We ran DFT-r2SCAN on a nearest-neighbor Zn_Al–Ge_Al pair in AlN (aluminum nitride) (charge 0, atom: Ge with 4 N at 1.83 to 1.89 Å, part of the defect) and found that its ground-state Bader charge of Ge is 2.03 e. When Pt on Ge's site in diamond-cubic Ge (space group Fd-3m) (at the measured lattice, charge 0, atom: Ge with 1 Pt at 2.38 Å and 3 Ge at 2.43 to 2.44 Å, 2.4 Å from the defect) is calculated with DFT-r2SCAN (remark: the ground state's spin is unsure), the ground-state Bader charge of Ge is 0.07 e and the change in Ge Bader charge relative to the perfect crystal is 0.07 e. When vacancy-assisted Ge migration in RuSi (ruthenium monosilicide) (space group Pm-3m) (on Ru's site, paired with a vacancy of Ru) is calculated with DFT-r2SCAN, the Bader charge on Ge in the most stable configuration is -0.07 e, the Ge magnetic moment in the lowest-energy configuration is 0 Bohr magnetons, the relaxation volume Ω_rel of the lowest-energy state is 0.5 Å3, the shortest Ge-Si distance in the lowest-energy state is 2.54 Å and the shortest Ge-Ru distance in the lowest-energy state is 2.69 Å. When vacancy-assisted Ge migration in VN (vanadium nitride) (space group P-6m2) (on N's site, paired with a vacancy of N) is calculated with DFT-r2SCAN (remark: a structure wasn't relaxed in its final electronic state), the Bader charge on Ge in the most stable configuration is -0.76 e, the Ge magnetic moment in the lowest-energy configuration is 0 Bohr magnetons, the relaxation volume Ω_rel of the lowest-energy state is 13.7 Å3, the shortest Ge-V distance in the lowest-energy state is 2.21 Å and the shortest Ge-N distance in the lowest-energy state is 2.77 Å. When vacancy-assisted Ge migration in NbN (niobium nitride) (space group P-6m2) (on N's site, paired with a vacancy of N) is calculated with DFT-r2SCAN (remark: a structure wasn't relaxed in its final electronic state), the Bader charge on Ge in the most stable configuration is -0.93 e, the Ge magnetic moment in the lowest-energy configuration is 0 Bohr magnetons, the relaxation volume Ω_rel of the lowest-energy state is 13.5 Å3, the shortest Ge-Nb distance in the lowest-energy state is 2.36 Å and the shortest Ge-N distance in the lowest-energy state is 2.93 Å.